Computed values

Q: What does harmonic transition-state theory on optB88-vdW//rev-vdW-DF2 give for the splitting of surface-bound CH3CH2OH into surface-bound CH3CH2O and H on the iridium (111) surface already carrying 1.9 cyclopentadienyl ligands per square nanometer (1.61 nm² cell) (remark: the same calculation in rev-vdW-DF2 missed its lab check on clean surfaces' barriers; the layer has a lower arrangement that the search missed; any barrier to entering the layer is left out)?
A: The log10 of the probability of reaction per impinging gas molecule at 300 °C, provided the layer does not block it is -2.5.

Q: What does harmonic transition-state theory on optB88-vdW//rev-vdW-DF2 give for the reaction Ru(cymene)(chd)* → Ru(chd)* + cymene* on Ru(10-15) precovered with 5.9 CO per nm² (1.69 nm² cell, chd: 1,3-cyclohexadiene, cymene: p-cymene) (remark: the same calculation in rev-vdW-DF2 missed its lab check on clean surfaces' barriers; the barrier may be too high, as the path starts above the reactants' lowest state; any barrier to entering the layer is left out; only an estimate, as no saddle converged; may be too fast, as any rise to the separated fragments isn't counted)?
A: The log10 of the probability of reaction per impinging gas molecule at 300 °C, provided the layer does not block it is 0.0.